cubic Tl₃PBr₆ (Fm3̄m), pressurized to 1 GPa | PW91 | calculated band gap: 0.4 eV
CuAu-ordered Ga₀.₅Al₀.₅As | DFT-PBEsol | volume: 23 Å³ per atom